{"compound": "β-HgS (110)", "system": "22.9 Å thick film", "method": "LAK", "electron affinity (EA) [eV]": 5.34}
{"compound": "Ta2AsP", "system": "(11-20) film, about 10 Å thick, with Bi for the outermost As", "method": "hybrid DFT (HSE06)", "remark": "doubtful: the step to a band edge, which was taken from another method's bands, may not hold here", "electron affinity (EA) [eV]": 4.14}
{"compound": "InN (10-10)", "system": "9.2 Å thick film", "method": "PBE+D3", "electron affinity (EA) [eV]": 4.66, "measured": "InN (P63mc): electron affinity 5.8 eV"}
{"compound": "TiZrP2Cl2", "space_group": "Pm, monoclinic", "system": "sheet, 3L", "method": "r2SCAN+D3(BJ)", "remark": "doubtful", "electron affinity (EA) [eV]": 5.84}
{"compound": "rutile (TiO2)", "system": "(001) surface, 5.8 Å thick film", "method": "DFT (r2SCAN)", "electron affinity (EA) [eV]": 3.97, "measured": "TiO2 (rutile, P42/mnm): electron affinity 3.9 eV (approximate)"}
{"compound": "pseudobrookite Ti2MgO5 (001)", "system": "15.2 Å thick film", "method": "DFT (PBE)", "electron affinity (EA) [eV]": 3.92}
{"compound": "SrH2", "system": "(001) film, ca. 14 Å thick, outermost hydrogen exchanged for fluorine", "method": "DFT (PBE)", "electron affinity (EA) [eV]": 1.17}
{"compound": "wurtzite AlP (10-10)", "system": "6.7 Å thick film", "method": "r2SCAN+D3(BJ)", "electron affinity (EA) [eV]": 3.81}
{"compound": "Bi5Pb3SbTe12", "system": "sheet", "method": "DFT (PBEsol)", "electron affinity (EA) [eV]": 4.39}
{"compound": "GeBi2Te4", "space_group": "R3m, rhombohedral", "system": "sheet, 1-layer-thick film", "method": "r2SCAN+rVV10", "remark": "doubtful", "electron affinity (EA) [eV]": 4.74}
{"compound": "CdI2-type HfSe2", "system": "sheet, 3L", "method": "HSE06@PBE", "electron affinity (EA) [eV]": 4.71}
{"compound": "2H-WTe2", "system": "sheet, 1-layer-thick film", "method": "PBE+rVV10L", "electron affinity (EA) [eV]": 3.60}
{"compound": "K6Cl5Br (110)", "space_group": "P2/m, monoclinic", "system": "3.9 Å thick film", "method": "DFT (PBE)", "electron affinity (EA) [eV]": 1.81}
{"compound": "ordered Mg0.25Zn0.75O (11-20)", "space_group": "R3m, rhombohedral", "system": "6.5 Å thick film", "method": "DFT (LDA)", "electron affinity (EA) [eV]": 4.47}
{"compound": "Ga2SeS", "space_group": "R3m", "system": "sheet, 2 layers", "method": "PBE+rVV10L", "remark": "doubtful", "electron affinity (EA) [eV]": 4.29}
{"compound": "Mg3P2 (111)", "space_group": "Pn-3m, cubic", "system": "13.9 Å thick film", "method": "DFT (PBE)", "electron affinity (EA) [eV]": 3.04}
{"compound": "AlCl3", "system": "point defect Ge_Al in a sheet, 25% Ge-doped", "method": "HSE06+D3(BJ)", "electron affinity (EA) [eV]": 5.88}
{"compound": "ordered Sc0.25Al0.75N (11-20)", "space_group": "P3m1, trigonal", "system": "6.4 Å thick film", "method": "DFT (PBEsol)", "electron affinity (EA) [eV]": 2.54}
{"compound": "BaCa2S3", "space_group": "P-3m1", "system": "(11-20) surface, 4.1 Å film", "method": "HSE06@PBE", "electron affinity (EA) [eV]": 1.60}
{"compound": "PtNa2H6 (110)", "space_group": "Fm-3m, cubic", "system": "10.2 Å thick film", "method": "DFT (LDA)", "electron affinity (EA) [eV]": 2.87}
{"compound": "GaAlP2", "space_group": "P3m1", "system": "(11-20) surface, 5.8 Å film", "method": "HSE06@PBE", "electron affinity (EA) [eV]": 4.28}
{"compound": "ordered Mg0.5Zn0.5Se (11-20)", "space_group": "R3m, rhombohedral", "system": "10.2 Å thick film", "method": "PBEsol+D3(BJ)", "electron affinity (EA) [eV]": 3.76}
{"compound": "SnGeSi4", "space_group": "Imm2", "system": "(010) surface, 12.0 Å film, hydrogen-capped", "method": "WC", "electron affinity (EA) [eV]": 3.70}
{"compound": "ordered Sn0.5Ge0.5O2 (100)", "space_group": "I-4m2, tetragonal", "system": "5.8 Å thick film", "method": "HSE06@PBE", "electron affinity (EA) [eV]": 4.76}